{"formula": "bare wurtzite ZnO(10-10)", "case": "F atom (bonded to 2 Zn of the surface) of reacted NF3 (split into FN (on O) and 2 × F (on Zn)), coverage 0.75 per nm²", "xc": "r2SCAN ΔSCF on r2SCAN+rVV10 geometries", "remark": "not checked against measurements; other products may be lower", "F 1s binding energy minus that of F bonded to N in gaseous NF3 [eV]": -5.84, "initial-state contribution to the fluorine 1s chemical shift from fluorine bonded to nitrogen in NF3 vapour [eV]": -3.81, "final-state term of ΔBE(F 1s) vs. gas-phase NF3 (reference F bonded to N) [eV]": -2.03}
{"formula": "amorphous HfO2 with a surface OH density of 6.7 nm⁻²", "case": "F atom (bonded to Si; accepting an H bond from O) of intact adsorbed SiF2, adsorbate coverage of 0.84 per nm²", "xc": "r2SCAN ΔSCF on r2SCAN+rVV10 geometries", "remark": "not checked against measurements; one small patch, and a learned potential made the glass", "F 1s binding energy minus that of F bonded to Si in gaseous SiF2 [eV]": -2.86, "initial-state contribution to the fluorine 1s chemical shift from fluorine bonded to silicon in SiF2 vapour [eV]": -1.56, "final-state term of ΔBE(F 1s) vs. gas-phase SiF2 (reference F bonded to Si) [eV]": -1.30}
{"formula": "α-cristobalite SiO2(101) with 4.9 Si-CH3 per nm²", "case": "F atom (bonded to Si of the surface) of reacted ClF3 (split into ClF (with no bond to the surface), CH3F (with CH3 from the slab, with no bond to the surface) and F (on Si)), coverage 0.61 per nm²", "xc": "HSE06 ΔSCF on r2SCAN+rVV10 geometries", "remark": "not checked against measurements; other products may be lower", "F 1s core-electron binding-energy shift relative to molecular ClF3 in the gas phase, F bound to Cl, mean over 3 atoms [eV]": -1.36}
{"formula": "gaseous fluorodimethylaluminium (AlMe2F)", "case": "F atom (bonded to Al), single molecule in vacuum", "xc": "all-electron r2SCAN ΔSCF on r2SCAN+rVV10 geometries", "remark": "its lab check passed, but lacked some of these elements", "F 1s binding energy minus that of F bonded to H in gaseous HF [eV]": -2.93}
{"formula": "AlN(0001), with three F for every four top Al atoms", "case": "F atom (bonded to W; F-W 1.80 Å; one of 3 alike) of intact adsorbed WF6, coverage 1.00 per nm²", "xc": "r2SCAN ΔSCF on r2SCAN+rVV10 geometries", "remark": "not checked against measurements; the slab has an unscreened polarization field; a bond of the surface opens; less sure, as electrons probably drifted into a level that the hole pulls down", "F 1s binding energy minus that of F bonded to W in gaseous WF6 [eV]": -0.10, "final-state term of ΔBE(F 1s) vs. gas-phase WF6 (reference F bonded to W) [eV]": -1.36}
{"formula": "bare MgO(100)", "case": "F atom (bonded to C, and to Mg of the surface) of intact adsorbed hexafluoroacetylacetone (enol), coverage 0.71 per nm²", "xc": "HSE06 ΔSCF on r2SCAN+rVV10 geometries", "remark": "not checked against measurements; at best metastable, as a reacted form is lower; a bond of the surface opens", "ΔEB(F 1s) vs. Hhfac(g) (F bound to C, 1.32 Å from its heavy neighbor) [eV]": -1.65}
{"formula": "TiN(111), with a full layer of NH in the places of the next N", "case": "F atom (in F4S, which has no bond to the surface; bonded to S; accepting an H bond from N; one of 2 alike) of reacted SF6 (split into F4S (with no bond to the surface) and 2 × F (on Ti)), coverage 1.08 per nm²", "xc": "PBEsol ΔSCF on r2SCAN+rVV10 geometries", "remark": "not checked against measurements; an idealized termination; other products may be lower; a charge-transfer final state, so the main line may lie higher", "F 1s BE shift (after adding the work function of the surface without adsorbates, reference: F attached to S in SF6 vapor) [eV]": -6.89}
{"formula": "clean α-Al2O3(0001) slab", "case": "F atom (in F4W; bonded to W; one of 2 alike) of the adsorbed product of the step WF5* → WF4* + F* (earlier: WF6 dissociates at its bond to F), adsorbate coverage of 0.73 per nm²", "xc": "HSE06 ΔSCF on r2SCAN+rVV10 geometries", "remark": "not checked against measurements; the product may have lower forms; less sure, as electrons probably drifted into a level that the hole pulls down", "F 1s binding energy minus that of F bonded to W in gaseous WF6 [eV]": -3.09}
{"formula": "pristine bixbyite-type In2O3(111)", "case": "F atom (in F5Mo; bonded to Mo; one of 2 alike) of reacted MoF6 (split into F5MoO (with O from the slab, on In) and F (on In)), adsorbate coverage of 0.56 per nm²", "xc": "PBEsol ΔSCF on r2SCAN+rVV10 geometries", "remark": "not checked against measurements; other products may be lower; less sure, as electrons probably drifted into a level that the hole pulls down", "F 1s binding energy minus that of F bonded to Mo in gaseous MoF6 [eV]": -2.05}
{"formula": "wurtzite GaN", "sg": "P63mc", "case": "F on N's site next to Sc on Ga's site, charge +2, atom: F with 1 Sc at 2.09 Å and 3 Ga at 2.19 to 2.31 Å, part of the defect", "xc": "HSE06 ΔSCF on r2SCAN geometries", "remark": "such values missed their lab check, which had only other elements", "F 1s core-level shift with respect to F_N in the +2 charge state [eV]": 0.54}
{"formula": "α-beryllium oxide", "case": "F–F defect pair (FO–FO), charge -2, atom: F with 2 Be at 1.53 to 1.67 Å, part of the defect", "xc": "r2SCAN ΔSCF", "remark": "such values missed their lab check, which had only other elements", "F 1s core-level shift with respect to F_O in the +1 charge state [eV]": -4.09, "initial-state term of ΔEB(F 1s) (reference: F on the O site, defect charge +1) [eV]": -4.21, "final-state component of the F 1s CLS (vs. F_O with q = +1) [eV]": 0.12}
{"formula": "bare hexagonal La2O3(0001) surface", "case": "F atom (bonded to C; one of 5 alike) of intact adsorbed hexafluoroacetylacetone (enol), adsorbate coverage of 0.83 per nm²", "xc": "PBEsol ΔSCF on r2SCAN+rVV10 geometries", "remark": "not checked against measurements; a little less sure, as it converged slowly", "core-level F 1s binding-energy shift (relative to F bonded to C in gaseous Hhfac, a weighted mean over 6 such atoms) [eV]": -1.82}